Simulation summary

r²SCAN+rVV10 run on OH-terminated SiO2(101) (α-cristobalite, single silanols, 4.9 OH nm⁻²), etch step (*O)3Si(CF3) + HF(g) + H2O(g) → (*O)2SiF(CF3) + *OH + H2O(g) (HF breaking the Si-O back bond, with H2O as the proton's relay), 1.63 nm² slab model (remark: this method missed its lab check on barriers; a lower path may exist; the saddle may be that of another motion) finished: Ea (from the adsorbed state) = 1.52 eV, ETS (relative to separated reactants) = 0.12 eV
rev-vdW-DF2//r²SCAN+rVV10 run on Si(110) at 1 ML H coverage (one H on every top-layer Si), reaction Si2H6 → SiH2(SiH3)* + H* (opening one of the surface's Si-Si bonds), slab cell with a surface area of 1.25 nm² (remark: r2SCAN+rVV10 missed its lab check on barriers) finished: activation barrier relative to the adsorbed state = 2.43 eV, apparent activation energy relative to the separated reactants = 2.18 eV